We ran r2SCAN on HSE06 geometries on the Nb-In pair (Nb_{Hf}–In_{Hf}) in monoclinic HfO2 (defect charge -1, electron spin 1/2, point symmetry ~C1) and found that its total hafnium spin population is 0.05 electrons, its total indium spin population is 0.01 electrons, its total niobium spin population is 0.75 electrons and its total oxygen spin population is 0.20 electrons.
We ran DD-PBE0 on HSE06 geometries on Sb at the Hf position (Sb_{Hf}) in ZrHfO4 in Pc (spin-1/2 center of approximate C1 symmetry in the 0 charge state, polar o-phase, Hf and Zr ordered on alternate (001) planes) (remark: this charge is never the stable one) and found that its total hafnium spin population is 0.02 electrons, its total oxygen spin population is 0.61 electrons, its total antimony spin population is 0.33 electrons and its total zirconium spin population is 0.04 electrons.